CdMg<sub>3</sub>S<sub>2</sub>Se<sub>2</sub> in Cmm2, +0.75% equibiaxial strain in (001) by DFT (PBEsol) -> energy relative to the unstrained structure 0.338 meV atom⁻¹, mean in-plane normal stress in the tension-positive convention 0.319 GPa